Calculated properties

## ZnMoO4 (#13), Mg-for-Mo substitution (Mg_Mo), 1/4 substitution
SOGGA11 results
remark: doubtful: it includes the strain energy of another functional's geometry
substitution energy E_sub: 7.72 eV

## Y3Au2Ag (#123), neutral missing Au atom (v_Au), calculated in a cell of 24 atoms
v2-sregTM results
density of states within about 0.4 eV of the Fermi energy: 0.812 states/eV per atom

## Hf2Sn2S5Te3 (#8), neutral native Sn interstitial (Sn_i), calculated in a cell of 36 atoms
LDA results
density of states within about 0.4 eV of the Fermi energy: 0.227 states/eV per atom

## SrCaCu2P2 (11-20) surface (#164), slab thickness = 8.0 Å
PBEsol results
surface energy γ: 1.12 J/m2

## CaOCl (#12)
LDA results
orientationally averaged effective hole mass (harmonic average): 2.357 mₑ

## Ni8Ga2Sb (001) surface (#12), slab thickness = 10.9 Å
HSEsol results
computed band gap: 0.00 eV

## Be2Zn5S4Se3 (#160), Bi-for-Se substitution (Bi_Se) (site 1 of 3), 1/9 substitution
r2SCAN results
remark: doubtful: the moment doesn't fit the electron count, so bands are partly filled on this k-mesh
total spin moment per cell: 0.750 Bohr magnetons
maximum local spin moment: 0.133 Bohr magnetons

## La2Ir3PtSn4 (P-4m2), neutral Sn vacancy (site 2 of 3), 30-atom cell, from the pure elements
MACE-MPA-0 (machine-learned potential) results
energy of formation: 2.48 eV

## CoCrFeO4 (#74)
PBEsol+DMFT results
remark: not the ground state
long-time d-shell moment in the paramagnet (maximum over sites): 4.749 Bohr magnetons
largest instantaneous d-electron local moment: 4.773 Bohr magnetons

## Hg4SSe3 (#31), Cl-for-Se substitution (Cl_Se) (site 1 of 2), 1/12 substitution
HSE06 results
substitution energy E_sub: -0.05 eV

## Ba2UMnO6 (#225)
HSE06 results
remark: doubtful
computed largest E_g near the Fermi energy: 1.782 eV

## zinc blende HgSe (#216), Bi-for-Hg substitution (Bi_Hg), 1/16 substitution
HSE06 results
computed largest E_g near the Fermi energy: 0.535 eV
computed HOMO-LUMO gap: 0.000 eV
experimental value: undoped HgSe (F-43m): band gap = 0.0 eV (zero-gap material)